Computed values

crystal	case	functional	remark	result
B_Si near the SiO2/Si(001) interface	distance from interface 1 into the Si: 0.6 Å	TASK	one site in one model; one charge is only metastable; the same calculation in HSE06 missed its lab check	transition level above valence band of Si (+1/0) -0.64 eV
silicon vacancy near the interface of HfO2/SiO2 on the (110) surface of Si	4-fold Si-coordinated site in Si, 6.5 Å away from interface 1, where the upper Si(110) face meets SiO2	r²SCAN	one site in one model; a nearby site is lower; a lower state of another sort isn't counted; a broken-symmetry spin state; the same calculation in HSE06 missed its lab check	transition level above valence band of Si (+1/0) 0.01 eV; transition level above valence band of Si (0/-1) 0.54 eV